At the DFT-PBEsol level, CdAt2 (I-42d) shows an E_f of -0.58 eV atom⁻¹.
According to DFT-r2SCAN, AlRe4W (F-43m) has an E_f of 0.28 eV atom⁻¹.
According to DFT-r2SCAN, SnCuCo2 (Amm2) (remark: doubtful: it includes the strain energy of another functional's geometry) has an E_f of 0.18 eV atom⁻¹.
According to r2SCAN+rVV10, ordered Ca3Sn0.5Ge0.5O (Pmma) ((2+2) SL) (remark: doubtful: it includes the strain energy of another functional's geometry) has an E_f of -1.80 eV atom⁻¹.